Computed values

tetragonal Na2CdI4 (I-42m, #121) by HSEsol => magnetic moment 0.00 μB/atom
orthorhombic CsInI4 (F222, #22) by DFT (PBE) => magnetic moment 0.00 μB/atom
Pt3Tl2Sb (P-6m2) by r2SCAN+rVV10 => magnetic moment 0.00 μB/atom
orthorhombic La2UN3 (Immm, #71) by r2SCAN meta-GGA => magnetic moment 0.00 μB/atom
monoclinic NbVO3(OH) (Cc, #9) by r2SCAN+U => magnetic moment 0.43 μB/atom
CaSO4 (P42nm) by r2SCAN meta-GGA => magnetic moment 0.00 μB/atom
hexagonal Ca3Ru6B5 (P-6m2, #187) by r2SCAN meta-GGA => magnetic moment 0.00 μB/atom
cubic Tb4Co7Ge6 (Im-3m, #229) by DFT (PBE) (remark: 4f moments left out) => magnetic moment 0.00 μB/atom